{"compound": "gas-phase protolysis Ru(MeCp)2 + CH3OH → Ru(CH3O)(MeCp) + MeCpH", "system": "MeCpH: 1-methylcyclopentadiene", "method": "r2SCAN-D4//ωB97X-D3(BJ)", "remark": "the same calculation in ωB97M-V missed its lab check on transition metals' reaction enthalpies", "298 K reaction enthalpy [kJ/mol]": 234.8}
{"compound": "RuO2(110)/BaTiO3(001)/RuO2(110) capacitor (P4mm film, O-terminated electrodes) under short-circuit conditions", "system": "11 cation planes thick, ending in TiO2, rutile RuO2 strained to fit the film, abrupt single-domain model, polarity named as it started, at the interface that the polarization points away from", "method": "r2SCAN+rVV10", "remark": "not checked against measurements; the film didn't stay uniform, so its phase and any polarization are only the starting ones", "areal number density of film Ti to electrode Ru contacts [per nm²]": 12.7, "shortest Ti(film)–Ru(electrode) distance [Å]": 3.28, "mean separation of film Ti and electrode Ru atoms in contact across the interface [Å]": 3.39}
{"compound": "Ge(100)-(2×1), with one H on each dimer atom", "system": "etch step (*Ge)2(*GeH)GeH + Br(g) → (*Ge)2(*GeH)Ge• + HBr(g) (Br• taking H), 1.28 nm² cell", "method": "rev-vdW-DF2//r2SCAN+rVV10", "remark": "not checked against measurements; the path is probably at a poor site; without the halogen atom's spin-orbit coupling", "E_rxn (non-interacting products minus non-interacting reactants) [eV]": -0.92, "reaction energy ΔE_r (free reactants to adsorbed products, desorption excluded) [eV]": -1.21}
{"compound": "monoclinic zirconium(IV) oxide", "system": "point defect Au_Zr, charge +2, spin 1/2, about C1 symmetry, nucleus: Au with 6 O at 1.96 to 2.07 Å, part of the defect, 2.89 Å from the atom with the most spin", "method": "DD-PBE0 on HSE06 geometries", "spin density integrated over the atom's Voronoi cell [electrons]": -0.003}
{"compound": "dissociation of adsorbed SiF3CH3 into adsorbed CH3 and SiF3 on Si/Ti-terminated C54-TiSi2(131) (axis setting a < b < c)", "method": "r2SCAN+rVV10//rev-vdW-DF2", "remark": "not checked against measurements", "reaction energy with each species adsorbed separately [eV]": -0.43}
{"compound": "Cs single atom + V_S(top) + V_S(bottom), nearest pair, in free-standing 1T-ZrS2 monolayer", "system": "where the adatom comes to rest", "method": "r2SCAN+rVV10", "remark": "this method missed its lab check", "magnitude of z relative to the sheet midplane [Å]": 3.47}
{"compound": "Si0.5Ge0.5(100)-p(2×2) (clean, buckled dimers)", "system": "one impact of a neutral 50 eV Ar atom, impinging along the normal, 0.1 Å from the highest Si atom, its line 0.10 Å from an Si 0.9 Å down and 1.97 Å from an Ge 3.1 Å down, 0 K slab, depth counted downward from the host's highest atom, negative above it", "method": "r2SCAN molecular dynamics", "remark": "one trajectory, not a mean", "projectile KE after 31.1 fs [eV]": 1.78, "projectile KE after 55.5 fs [eV]": 1.06, "projectile KE after 109.6 fs [eV]": 1.31, "projectile KE after 160.9 fs [eV]": 0.87, "projectile KE after 228.9 fs [eV]": 0.91, "projectile KE after 288.9 fs [eV]": 0.98}
{"compound": "perovskite SrHfO3 with 1 In for Hf and 1 interstitial H in 8 formula units", "system": "lowest arrangement found, stress-free, space group P1", "method": "r2SCAN+rVV10", "remark": "not checked against measurements", "O weight at the valence band maximum (VBM)": 0.87, "In weight at the valence band maximum (VBM)": 0.08, "fractional contribution of hafnium to the conduction band edge": 0.85, "fractional contribution of strontium to the conduction band edge": 0.09, "fractional contribution of oxygen to the conduction band edge": 0.06}
{"compound": "rhombohedral barium metatitanate", "system": "point defect Pd_Ti", "method": "r2SCAN meta-GGA", "remark": "this charge state isn't settled", "Bader charge of the Pd atom in charge state +2 [e]": 1.51}
{"compound": "hexagonal lanthanum sesquioxide", "system": "Sr_La-Va_O, charge +1, on the O site with 4 La at 2.37 to 2.45 Å, atom: O with 6 La at 2.51 to 2.83 Å, 5.0 Å from the defect", "method": "r2SCAN ΔSCF", "remark": "such values missed their lab check", "O 1s core-level shift relative to the same site in the perfect crystal [eV]": 0.25, "O 1s BE shift referenced to the mean over O sites in the pristine host [eV]": -0.01, "initial-state O 1s binding-energy shift with respect to the corresponding site in the pristine crystal [eV]": 0.23, "ΔE_B(O 1s) due to final-state effects (vs. the same site in the pristine host) [eV]": 0.02}
{"compound": "bare rutile SnO2(110)", "system": "band of the Sn-O stretch of O bonded to Mo and two Sn (3 modes per cell) at the reacting site after the step MoO2Cl2 → MoO2Cl* + Cl*, 1.3 nm² cell", "method": "DFT (PBEsol)", "remark": "the product may have lower forms", "average length of the bonds undergoing the stretching vibration [Å]": 2.125}
{"compound": "Ag (metallic silver)", "space_group": "#225", "system": "vacancy-mediated Cu diffusion, occupying the Ag lattice site, associated with a missing Ag atom", "method": "PBEsol on r2SCAN geometries", "remark": "not checked against measurements", "3D migration barrier [eV]": 0.71, "maximum saddle-point energy of the dopant-moving jumps, with the lowest dopant–vacancy pair as zero [eV]": 0.71, "binding energy of the solute–vacancy pair (positive values mean binding) [eV]": 0.01}
{"compound": "amorphous SiO2 slab bearing 4.1 OH per square nanometer of surface", "system": "band of the bend of CH bonded to two C and Hf (the 5th highest in wavenumber of 6 such; 2 modes per cell) at the reacting site after the step O-H* + (O)2Hf(C5H5)(NMe2)* → (O)3Hf(C5H5)* + HNMe2 (earlier: HfCp(NMe2)3 binds at O-H and loses NMe2 as HNMe2, then the grafted group loses NMe2 as HNMe2 to another O-H), A_cell = 1.5 nm²", "method": "rev-vdW-DF2", "remark": "such values missed their lab check in r2SCAN+rVV10; one small patch, and a learned potential made the glass; the product may have lower forms", "intensity-weighted average harmonic wavenumber [cm-1]": 892}
{"compound": "Er-substituted polar orthorhombic ZrO2 with Er on 6.25% of cation sites and 1.56% of the O sites vacant to compensate it", "system": "in-plane lattice fixed to the polar phase's (111) plane at 0% biaxial strain, most stable orientation of this phase, one Zr30Er2O63 special quasirandom structure", "method": "HSE06 on r2SCAN+rVV10 geometries", "remark": "not checked against measurements; 4f levels left out", "calculated E_g (counting any defect levels) [eV]": 4.83}
{"compound": "(01-12) surface of α-AlF3 at its hexacoordinate site", "system": "reaction Al* + F* + HNMe2(g) → Al(NMe2)* + HF(g) at a top Al atom (originally bonded to 6 F), A = 1.92 nm² per surface cell", "method": "ωB97M-V//r2SCAN+rVV10", "remark": "not checked against measurements", "reaction energy for uptake of the ligand [eV]": 1.13}
{"compound": "amorphous gallium zinc oxide with an atomic Ga:Zn ratio of 2:1", "system": "O atom (bonded to 2 Ga and 2 Zn; 2.70 Å from the defect) at an O vacancy holding two H (charge 0; as two H on metals; the missing O was bonded to 2 Ga and 1 Zn; nearest metals Ga at 1.7 Å, Ga at 1.9 Å, Zn at 2.0 Å, Zn at 3.0 Å and Ga at 3.1 Å)", "method": "r2SCAN meta-GGA", "remark": "such values missed their lab check; a learned potential made the glass", "¹⁷O QCC (C_Q) [MHz]": -4.17, "η (EFG)": 0.49}
{"compound": "unterminated a-Al2O3 slab", "system": "etch step *AlCl + HCl(g) → *AlCl-Cl + H (on 1 Cl) (HCl splitting its H-Cl bond; once the site has reacted with 1 HCl), initial-state d(Al–O) = 1.71, 1.79, 1.82 Å, d(Al–Cl) = 2.11 Å, 1.11 nm² surface cell", "method": "r2SCAN+rVV10", "remark": "one patch of a glass that a learned potential made; other bonds change too; the product isn't quite the equation's", "ZPE correction to the reaction energy (separated reactants → product) [eV]": 0.05}
{"compound": "unsupported (101) nanosheet comprising 6 cationic layers of t-ZrO2 (P42/nmc)", "system": "(hkl) relative to a 3.6 Å × 3.6 Å × 5.2 Å cell, 1 × 2 in-plane supercell, adsorbate-free, 2 La on Zr sites with 1 V_O per 91 Å² cell, dopants in the slab's central layers", "method": "r2SCAN+rVV10", "remark": "not checked against measurements; the doped film is only metastable", "dopant solution energy (source: hexagonal La2O3, sink: monoclinic ZrO2) [eV per La]": 0.381, "doping-induced change in vacuum-level offset (absolute value) [eV]": 0.11}
{"compound": "reaction MoH2(EtCp)2* + O* → MoH2(cyclo[C(CH2CH2)CHCHCHCH])(EtCp)* + OH* on Mo(110) precovered with 9.1 O per nm²", "system": "lateral cell area: 1.75 nm²", "method": "optB88-vdW//rev-vdW-DF2", "remark": "the same calculation in rev-vdW-DF2 missed its lab check on clean surfaces' barriers; an adsorbate's ring lies on the surface, and has nearly left its metal", "reaction barrier referenced to the separately adsorbed reactants [eV]": 2.57}
{"compound": "amorphous In-Ga-Zn oxide (In:Ga:Zn = 2:3:1)", "system": "O atom (bonded to 2 In and 1 Zn; 2.76 Å from the defect) at interstitial H (charge +1; as a hydroxyl; nearest metals Zn at 2.5 Å, Ga at 2.6 Å, In at 2.6 Å, In at 2.7 Å and In at 2.7 Å)", "method": "r2SCAN meta-GGA", "remark": "such values missed their lab check; a learned potential made the glass", "¹⁷O QCC (C_Q) [MHz]": 5.32, "η (EFG)": 0.48}
{"compound": "amorphous indium gallium oxide with an atomic In:Ga ratio of 1:2", "system": "O atom (bonded to 1 In and 2 Ga; to 2 In and 2 Ga without the defect; 3.95 Å from the defect) at interstitial H (charge -1; as H on metal; nearest metals In at 1.8 Å, In at 2.0 Å, Ga at 2.7 Å, Ga at 2.9 Å and Ga at 3.0 Å)", "method": "r2SCAN meta-GGA", "remark": "not checked against measurements; a learned potential made the glass; usually not the lowest form at this charge; without the cell's charged background, about 0.2 eV higher per unit of positive charge; with the core hole its sign may differ", "initial-state O 1s core-level binding energy shift relative to the O average in the defect-free film [eV]": -0.10, "ΔE_B(O 1s, initial state) with respect to the same site in the defect-free cell [eV]": -0.09}
{"compound": "bromellite (beryllium monoxide)", "system": "point defect Bi_Be", "method": "HSE06 hybrid DFT", "remark": "spin-orbit coupling matters here, and is left out; a charge may not be stable; the host's gap may be too narrow", "(-/2-) CTL above the VBM [eV]": 7.61, "(-/2-) CTL below the CBM [eV]": 1.96, "(2-/3-) CTL above the VBM [eV]": 7.83, "(2-/3-) CTL below the CBM [eV]": 1.73}
{"compound": "HfC (hafnium(IV) carbide)", "space_group": "#225", "system": "vacancy-mediated Re diffusion, occupying the Hf lattice site, associated with a missing Hf atom", "method": "r2SCAN meta-GGA", "remark": "not checked against measurements", "binding energy of the solute–vacancy pair (positive values mean binding) [eV]": 1.18}
{"compound": "a-In–Ga–Zn–O with cation ratio In:Ga:Zn = 1:4:1", "system": "Ga atom (bonded to 5 O; 3.48 Å from the defect) at interstitial H (charge +1; as a hydroxyl; nearest metals Ga at 2.3 Å, Ga at 2.4 Å, Ga at 2.7 Å, Ga at 3.0 Å and Ga at 3.0 Å)", "method": "r2SCAN meta-GGA", "remark": "not checked against measurements; a learned potential made the glass; without the cell's charged background, about 0.2 eV higher per unit of positive charge; with the core hole its sign may differ", "initial-state Ga 1s core-level binding energy shift relative to the Ga average in the defect-free film [eV]": -0.45, "ΔE_B(Ga 1s, initial state) with respect to the same site in the defect-free cell [eV]": -0.01}
{"compound": "a-In–Ga–Zn–O with cation ratio In:Ga:Zn = 4:2:3", "system": "O atom (neighbours Zn at 2.01 Å (which has 5 O), In at 2.11 Å (5 O), In at 2.12 Å (5 O), Ga at 2.15 Å (5 O); 2.77 Å from the defect) at an O vacancy (charge +2; the missing O was bonded to 2 In and 1 Ga; nearest metals In at 2.3 Å, In at 2.3 Å, Ga at 2.4 Å, Zn at 2.6 Å and Zn at 3.4 Å)", "method": "r2SCAN with a full core hole", "remark": "such values missed their lab check; a learned potential made the glass", "chemical shift of the O K absorption edge onset vs. the same atom with the defect absent [eV]": 0.09, "O K-edge absorption centroid shift relative to the same atom without the defect [eV]": 0.14}
{"compound": "low-density amorphous InGaZnO4 (5.53 g/cm³)", "system": "O atom (bonded to 1 In and 2 Ga; 3.70 Å from the defect) at interstitial H (charge +1; as a hydroxyl; nearest metals In at 2.7 Å, In at 2.8 Å, In at 3.0 Å, Ga at 3.2 Å and Ga at 3.3 Å)", "method": "LAK on r2SCAN geometries", "remark": "such values missed their lab check; a learned potential made the glass; includes a lasting rearrangement of the glass", "¹⁷O QCC (C_Q) [MHz]": 4.83}
{"compound": "SiMe3(NHSiMe3) adsorbed on fluorinated anatase TiO2(101), with 5.2 terminal F and 5.2 bridging F per nm²", "system": "coverage 0.86 × 10¹⁴ cm⁻², molecular state", "method": "r2SCAN+rVV10", "remark": "the gap nearly closes, so it's sensitive to the cell and method", "total Bader charge summed over the adsorbate atoms, net of nuclear charge [e]": 0.33, "ΔE_vac on adsorption [eV]": -0.98, "magnitude of the net Hirshfeld spin moment on the adsorbate [μ_B]": 0.27}
{"compound": "Si-Ge bond oxidation in an aqueous medium with H2O2 as the oxidizing agent (SiGe represented by a Si(GeH3)(OH)2-GeH3 cluster)", "system": "stepwise oxidation mechanism, 2 additional explicit waters, etchant concentration 1 mol/L", "method": "ωB97M-V/C-PCM//B3LYP-D4", "remark": "this method missed its lab check; the change with temperature is unreliable; a lower path may exist; ωB97M-V's barriers for Ge and SiGe are far above those from measured etch rates", "log10 of the Eyring rate constant per bond (s⁻¹) at 80 °C and 1 M etchant": -3.6}
{"compound": "second transition state in the aqueous cleavage of the Sc-N bond of Sc(OH)2(H2O)-NHSc(OH)2(H2O) (a cluster model of ScN) by H2O2 (keeping its O-O bond)", "system": "3 further explicit waters, etchant at 1 mol/L, a path on which the metal first binds the new group; at this point: Sc-N breaks and H transfer", "method": "ωB97M-V/SMD//B3LYP-D4", "Wiberg bond order between the central Sc and the leaving N": 0.13, "intrinsic atomic orbital (IAO) charge on the Sc center [e]": 1.37, "IAO atomic charge on the departing N atom [e]": -1.00}
{"compound": "monoclinic ZrO2(010) between TiN(001) electrodes with 5.5 more O per nm²", "system": "Ti atom (bonded to 5 N at 2.07 to 2.16 Å; 2.2 Å from the defect's centre; 4.3 Å into the electrode from the electrode's other outer plane) at an N vacancy (4.3 Å into the electrode from the electrode's outer plane) in a stack", "method": "PBEsol ΔSCF on r2SCAN geometries", "remark": "atoms' shifts narrowly missed their lab check; one small model of the interface", "E_B(Ti 2p, with defect) − E_B(Ti 2p, same atom without defect) [eV]": -0.28, "Ti 2p ΔBE, initial-state part (with defect minus without, same atom) [eV]": -0.35, "contribution of final-state screening to the titanium 2p XPS shift compared with the same atom without the defect [eV]": 0.07}
{"compound": "decomposition of Si3H8* to SiH3SiHSiH3* + H* over silicon-terminated tetragonal WSi2(112) with preadsorbed bromine (6.4 atoms/nm²)", "system": "lateral cell area: 1.24 nm²", "method": "RPBE//rev-vdW-DF2", "remark": "the surface itself rearranges; the layer has a lower arrangement that the search missed; the layer rearranges into a higher form than its reference, and a lower one may exist; the reactant is unbound in this method, so this means little", "reaction barrier measured from the adsorbed reactant [eV]": 2.02}
{"compound": "isolated slab with 8 metal-atom layers built from bulk ferroelectric Pca21 Hf0.5Zr0.5O2 in the (101) orientation", "system": "polar along c, Hf and Zr alternating plane by plane, strained biaxially to -3%, 1 OH⁻ at the positive end and 1 H⁺ at the negative end of the polarization, per 35 Å² cell", "method": "HSE06 on r2SCAN+rVV10 geometries", "remark": "not checked against measurements; the bare film is only metastable", "ΔE_rxn per pair of charges added to the faces (clean-slab reference, H2O consumed, exothermic if negative) [eV]": -3.338}